First-principles data

Q: What does PET-OMAD-S (machine-learned potential) give for trigonal La4Lu2O9 [#156] (remark: doubtful: it relaxed to a cell whose proportions differ from the given one's by over 8%)?
A: The single-crystal elastic constant C44 is 127.6 GPa, the Hill-averaged Poisson ratio is 0.189, the polycrystalline longitudinal sound velocity is 6.172 km s⁻¹, the transverse sound velocity vt of the polycrystalline aggregate is 3.824 km s⁻¹ and the θD^el is 510.4 K.

Q: What does HSE06 give for hexagonal Ti4AuSiC2 [#187]?
A: The ΔEf is -0.84 eV atom⁻¹.